Simulation summary

## ThAsS [P4/nmm], (100) surface, 6.0 Å film
TM results
density of states N(E) averaged over approximately E_F ± 0.2 eV: 0.394 states/eV per atom

## AuMgSr2 [P4/mmm, #123], (110) slab, thickness t = 8.1 Å
hybrid DFT (HSE06) results
remark: doubtful
density of states N(E) averaged over approximately E_F ± 0.2 eV: 0.770 states/eV per atom